Simulation summary

At the r2SCAN on HSE06 geometries level, Mn on Ga's site next to a vacancy of N in wurtzite GaN in P63mc (charge +2, spin 3/2, about Cs symmetry, nucleus: Ga with 4 N at 1.93 to 1.99 Å, 3.17 Å from the atom with the most spin, mean of 2 alike) (remark: may be spin-contaminated; the isotropic part lacks core polarization; in a test radical the isotropic part was over 25% off the all-electron value) shows an isotropic hf interaction constant a of ⁶⁹Ga of 25.3 MHz and a ⁶⁹Ga anisotropic hyperfine parameter b (A∥ = a + 2b) of 1.64 MHz.
At the r2SCAN on HSE06 geometries level, a nearest-neighbor Li_i–Zn_Ga pair in β-Ga2O3 (charge +2, spin 1, on the Ga site with 4 O at a mean 1.84 Å, about Cs symmetry, nucleus: Ga with 4 O at 1.82 to 1.89 Å, 1.89 Å from the atom with the most spin, mean of 2 alike) (remark: the isotropic part lacks core polarization; in a test radical the isotropic part was over 25% off the all-electron value) shows an isotropic hf interaction constant a of ⁶⁹Ga of -39.0 MHz and a ⁶⁹Ga anisotropic hyperfine parameter b (A∥ = a + 2b) of 0.50 MHz.